Calculated properties

Crystal	Space group	Functional	Remark	Formation energy from the elements [eV atom⁻¹]	lab value
Cd₂Mg₂SeTe₃	P3m1	DFT-LDA	doubtful: it includes the strain energy of another functional's geometry	-0.65	-
ScGeNO₂	Imma	BLYP	doubtful: it includes the strain energy of another functional's geometry	-1.58	-
Ti₃Ir₂NiGa₂Al	Amm2	DFT (PBEsol)	-	-0.78	-
Li₃CrMo₂O₆	C2/m	DFT-LDA	not the ground state; doubtful: it includes the strain energy of another functional's geometry	-2.24	-
ZrHf₂B₆	P6/mmm	DFT-LDA	doubtful: it includes the strain energy of another functional's geometry	-1.16	-
RbMgSbCl6	P312	AM05	-	-1.43	-
CsRbZnSe	F4̄3m	r2SCAN meta-GGA	-	-0.65	-
InAsO₄	Cmmm	DFT (PBEsol)	-	-1.34	InAsO4 (phase not stated): formation enthalpy -233.8 kcal/mol (298 K)
NbCu	P4/mmm	r2SCAN meta-GGA	-	0.09	-
Ca₂O₂Cl₃	C2/m	SevenNet-l3i5 (machine-learned potential)	-	-1.90	-
LiSnBr₃	P2₁/m	rev-vdW-DF2	-	-1.29	-
MgSbAs	Pna21	r2SCAN meta-GGA	-	-0.30	-